DFT results

Q: What does optB88-vdW//rev-vdW-DF2 give for SiCl(CH3)3 adsorbed on Mo(110) (remark: the same calculation in rev-vdW-DF2 missed its lab check on binding energies)?
A: The harmonic free energy of adsorption at 10 Pa and 200 °C is 0.41 eV, the harmonic free energy of adsorption at 10 Pa and 300 °C is 0.65 eV and the harmonic free energy of adsorption at 10 Pa and 400 °C is 0.88 eV.